DFT results

Task: estimate the r2SCAN result for ReMn2B (Cmcm, No. 63).
Answer: average volume per atom 11.0 Å^3/atom